Computed values

[r2SCAN+rVV10] NaYTe2 (sodium yttrium telluride) in R-3m, #166: mean Bader charge (Na) = 0.86 e, mean Bader charge (Y) = 1.88 e, mean Bader charge (Te) = -1.37 e
[r²SCAN] Ho-Cd compound HoCd3 in Cmcm, #63 (remark: metallic, and in good metals electrons carry most of the heat): electronic thermal conductivity by Wiedemann Franz at 300 K = 40 W/(m K), bulk over shear modulus = 2.33, longitudinal sound speed = 3.35 km/s, transverse sound speed = 1.75 km/s, mean sound speed = 1.96 km/s, Debye temperature = 205 K, minimum lattice thermal conductivity = 0.47 W/(m K)
[r2SCAN+rVV10] C5H9N3O2 in P21/c, #14: electron density of states mass = 3.5 m_e, effective density of conduction states at 300 K = 1.6e+20 per cm³, distance to the next conduction band = 0.00 eV, hole mass = 44 m_e, hole density of states mass = 26 m_e, effective density of valence states at 300 K = 3.3e+21 per cm³
[r²SCAN] Fe-Pt compound Fe2Pt in Immm, #71: absorption of a small sphere in water (400 to 700 nm) = 14 μm²/μm³, absorption of a small sphere in water (700 to 1350 nm) = 4.9 μm²/μm³
[r2SCAN+rVV10] RbLiCaBr4 (rubidium lithium calcium bromide) in P21/m, #11: mean Bader basin volume (Rb) = 29.5 Å³, mean Bader basin volume (Li) = 3.5 Å³, mean Bader basin volume (Ca) = 14.5 Å³, mean Bader basin volume (Br) = 41.1 Å³
[r²SCAN] Zr6CS3 in P21/c, #14: formation energy = -1.28 eV/atom
[r2SCAN+rVV10] IO2F in P212121: elastic constant (C11) = 38.9 GPa, elastic constant (C12) = 26.4 GPa, elastic constant (C13) = 10.5 GPa, elastic constant (C22) = 60.0 GPa, elastic constant (C23) = 15.8 GPa, elastic constant (C33) = 59.4 GPa
[r²SCAN] LuCuW2O8 in P2/c: shear modulus = 46.0 GPa, Young's modulus = 122 GPa, Poisson ratio = 0.33, density = 8.51 g/cm³, hydrostatic bulk modulus = 114 GPa, universal anisotropy index = 0.98
[r²SCAN] Sc-Cr-Co compound Sc2Cr2Co15 in R-3m, #166: plasma frequency = 2.71 eV, rms Fermi velocity = 1.98 ×10⁵ m/s, resistivity times mean free path = 17.2 ×10⁻¹⁶ Ω m², lowest plasma frequency = 2.69 eV, highest plasma frequency = 2.71 eV, resistivity times mean free path along best axis = 17.2 ×10⁻¹⁶ Ω m²
[r²SCAN] Mn2Ti3S8 (manganese titanium sulfide) in C2/m, #12: shear modulus = 30.9 GPa, Young's modulus = 78.7 GPa, Poisson ratio = 0.27, density = 3.42 g/cm³, hydrostatic bulk modulus = 49.9 GPa, universal anisotropy index = 1.7
[r2SCAN+rVV10] Ba2LaGaSe5 in Cmc21: electron density of states mass = 0.33 m_e, effective density of conduction states at 300 K = 4.8e+18 per cm³, distance to the next conduction band = 0.47 eV, hole mass = 0.86 m_e, hole density of states mass = 1.3 m_e, effective density of valence states at 300 K = 3.8e+19 per cm³
[r²SCAN] Y2Mn12As7 (yttrium manganese arsenide) in P-6, #174: formation energy = -0.57 eV/atom
[r²SCAN] Li2HgInF8 (lithium mercury indium fluoride) in I-4m2, #119: electron mass (in the ab plane) = 5.2 m_e
[r2SCAN shifted to the HSE06 gap] TbCuW2O8 in P-1: refractive index at long wavelengths = 2.23, electronic permittivity = 4.98, refractive index at 589 nm = 2.35, birefringence at long wavelengths = 0.175, birefringence at 589 nm = 0.251, Abbe number = 10
[r²SCAN] Y8Ge3PSe4 in R-3m, #166: mean Bader basin volume (Y) = 16.0 Å³, mean Bader basin volume (Ge) = 34.1 Å³, mean Bader basin volume (P) = 32.0 Å³, mean Bader basin volume (Se) = 33.2 Å³
[r²SCAN] FrSr2IO6 in R3, #146: hole mass (in the ab plane) = 11 m_e, hole mass (along c) = 39 m_e
[r²SCAN] Sc-Mn-Ru compound ScMnRu in Imma, #74: mean Bader basin volume (Sc) = 11.2 Å³, mean Bader basin volume (Mn) = 15.1 Å³, mean Bader basin volume (Ru) = 22.2 Å³
[r²SCAN] nordenskiöldine (CaSn(BO3)2): hole mass (in the ab plane) = 2.5 m_e, hole mass (along c) = 9.3 m_e
[r2SCAN+U] BaPr2NiO5 (barium praseodymium nickel oxide) in Immm, #71: largest spin moment within a sphere without 4f moments = 1.62 μB
[r²SCAN] V-Pd-Pt compound VPdPt in Cmcm, #63: volume = 14.5 Å³/atom
[r²SCAN] ordered RbHg0.5Cd0.5F3 in Fm-3m, #225: distance to the next valence band = 0.00 eV
[HSE] K2CdP2O7 in C2/c: calculated band gap = 5.91 eV
[r²SCAN] lithium hexafluoroaurate (LiAuF6) in R-3, #148: electrons per atom (filled shells, Au 5d) = 7.9, band centre from the valence band top (filled shells, Au 5d) = -5.11 eV, electrons per atom (filled shells, F 2p) = 5.5, band centre from the valence band top (filled shells, F 2p) = -2.18 eV
[r2SCAN+rVV10] Cs-Eu-Bi compound CsEuBi in P4/nmm, #129: electron density of states mass = 0.26 m_e, effective density of conduction states at 300 K = 3.3e+18 per cm³, distance to the next conduction band of its spin = 0.01 eV, distance to the conduction bottom of the other spin = 0.03 eV, hole mass = 45 m_e, hole density of states mass = 33 m_e
[r2SCAN+rVV10 shifted to the HSE06 gap] La2GeAt2 in P-3m1, #164: calculated onset above band gap = 0.12 eV, onset of direct absorption at 10 per μm = 0.81 eV, direct absorption at 589 nm = 19 per μm, efficiency of an ideal solar cell 0.5 μm thick by direct absorption = 18.9 %
[r²SCAN] TaW4Ge2Si8 in I4/mmm, #139: electrons per atom (filled shells, Ge 4p) = 2.7, band centre from the Fermi level (filled shells, Ge 4p) = -4.37 eV, electrons per atom (filled shells, Si 3p) = 2.7, band centre from the Fermi level (filled shells, Si 3p) = -4.98 eV
[r²SCAN] MgCr2V2S8 (magnesium chromium vanadium sulfide) in Imm2, #44: formation energy = -1.11 eV/atom
[r²SCAN] La2Co3Ga in Fmmm: states at the Fermi level per eV per atom of its element (La 5d) = 0.49, states at the Fermi level per eV per atom of its element (La 4f) = 0.070, states at the Fermi level per eV per atom of its element (Co 3d) = 0.54, states at the Fermi level per eV per atom of its element (Ga 4s) = 0.047, states at the Fermi level per eV per atom of its element (Ga 4p) = 0.57
[r²SCAN] AgPd2S4 (silver palladium sulfide) in Fd-3m, #227: nearest neighbours (Pd–S) = 2.42 Å, nearest neighbours (Ag–S) = 2.48 Å
[r2SCAN+rVV10 shifted to the HSE06 gap] RbIn2PuI6 (rubidium indium plutonium iodide) in R3, #146: calculated onset above band gap = 0.23 eV, onset of direct absorption at 10 per μm = 4.11 eV, direct absorption at 589 nm = 1.2 per μm, efficiency of an ideal solar cell 0.5 μm thick by direct absorption = 15.1 %
[r2SCAN+rVV10] BaP2S6 in C2/c, #15: energy above hull = 82 meV/atom, cohesive energy = 3.87 eV/atom, density = 2.80 g/cm³
[HSE] Ra3Bi2FeO9 in P-3m1: calculated band gap = 0.00 eV